First-principles data

| crystal | symmetry | functional | surface energy [J/m²] |
|---|---|---|---|
| monoclinic CsPdTe(100) surface | C2/m, No. 12 | r²SCAN+rVV10 | 0.2 |